DFT results

- Rb4GaVF12 [P-3m1]: r2SCAN+D3(BJ) shear modulus (Hill average) 12.66 GPa, Young's modulus (Hill average) 31.82 GPa, elastic constant C11 53.00 GPa, elastic constant C12 19.46 GPa, elastic constant C13 11.05 GPa
- hexagonal BN, +1.5% biaxial strain in the (0001) plane: GFN1-xTB (tight binding) computed band gap 3.21 eV [observed: unstrained BN (hexagonal (α-BN), P63/mmc): band gap 6.0 eV (approximate)]
- Mo3ReS8 [Imm2], -1% biaxial strain in the (010) plane: GFN1-xTB (tight binding) (remark: doubtful: it relaxed to a cell whose proportions differ from the given one's by over 8%) density of states within about 0.4 eV of the Fermi level 0.228 states/eV per atom, energy relative to the unstrained cell 2.082 meV/atom, mean in-plane stress, positive in tension -1.836 GPa
- CdS [P3m1], -3% biaxial strain in the (0001) plane: PBEsol computed band gap 0.95 eV [observed: unstrained CdS (wurtzite, zincblende): band gap 2.42 eV (300 K, direct)]
- GeGa2Te4 [I-4m2]: LDA volume 26.3 Å³ per atom
- ScAlN2 [P3m1], on the lattice of GaAlN2: PBE0 computed smallest direct gap 5.050 eV
- ZnS [P3m1]: r2SCAN mean electron mass 0.20 electron masses [observed: ZnS (phase not stated): electron mass 0.28 m_e (at Γ)]
- GaAs [F-43m], on the lattice of GaP: mBJ mean electron mass 0.32 electron masses [observed: unstrained GaAs (zincblende, F-43m): electron mass 0.068 m_e (300 K)]
- Ru3Ni [Immm], at 4.5 GPa: vdW-DF-cx density of states within about 0.2 eV of the Fermi level 1.125 states/eV per atom, mean Fermi velocity 3.446 10⁵ m/s
- InAlNSb [P3m1], +4.5% shear strain between [11-20] and [1-100]: r2SCAN density of states within about 0.2 eV of the Fermi level 0.197 states/eV per atom
- MgCd4S3Se2 [Cm]: PBE energy of formation -0.65 eV per atom
- BiSbSe3, two-dimensional crystal: PBE+D3 computed smallest direct gap 0.951 eV
- Al2PAs [R3m]: PBE static permittivity 10.9
- TiBiFe2O6 [R3], -2% biaxial strain in the (11-20) plane: PBEsol volume 11.0 Å³ per atom
- GeSi3O8 [Immm]: PBE energy of formation -2.35 eV per atom
- Cs2YAgCl6 [Fm-3m], -2% biaxial strain in the (001) plane: PBEsol mean electron mass 0.36 electron masses